Calculated properties

At the rev-vdW-DF2//r²SCAN+rVV10 level, the reaction O-H* + Ge2H6 → O-GeH3* + GeH4 on methylated amorphous SiO2 with 2.8 × 10¹⁴ Si-CH3/cm² and 1.4 × 10¹⁴ OH/cm² (SiOCH model) (surface cell area 1.45 nm²) (remark: r2SCAN+rVV10 missed its lab check on barriers; one patch of a glass that a learned potential made; the slab may have a lower form) shows an activation barrier (from the adsorbed state) of 2.02 eV and a transition-state energy (relative to the separated reactants) of 1.60 eV.

At the r²SCAN+rVV10 level, the reaction SiCl2(g) → SiCl2* (addition to dangling bonds; the Si atom bridges the two sites) at the two atoms of one dimer (bare Si and bare Si) on otherwise Cl-covered Si(001)-2×1 (2.36 nm² cell) (remark: this method missed its lab check on barriers; a barrierless path may exist; a lower path may exist; the saddle may be that of another motion) shows an activation barrier (from the adsorbed state) of 0.18 eV, a transition-state energy (relative to the separated reactants) of -1.51 eV and a reverse barrier of 1.12 eV.

According to HSE06-D3(BJ)//r²SCAN+rVV10, the reaction Ru(dmbd)(CO)2* + H2 → RuH(CO)2(dmbd·H)* on amorphous Si3N4 with 4.3 NH2 and 4.3 NH per nm², carrying the product of Ru(dmbd)(CO)3 → Ru(dmbd)(CO)2* + CO (surface cell area 1.16 nm²) (remark: not checked against measurements; a higher saddle may lie on the way; its edge-sharing tetrahedra may be unusually reactive; one patch of a glass that a learned potential made; the slab has a lower form) has an activation barrier (from the adsorbed state) of 0.86 eV and a transition-state energy (relative to the separated reactants) of 0.76 eV.

According to rev-vdW-DF2//r²SCAN+rVV10, the reaction Ge (adatom) + Si (top layer) → Ge (top layer) + Si (adatom) (an adatom's exchange into the top layer) on clean silicon (001) surface with a 2×1 reconstruction (2.36 nm² supercell) (remark: not checked against measurements; a bare dimer is flat rather than buckled in some state; a structure isn't fully relaxed; its electronic state is in doubt; the path was followed in a higher electronic state) has an activation barrier of 1.23 eV and a reverse barrier of 0.69 eV.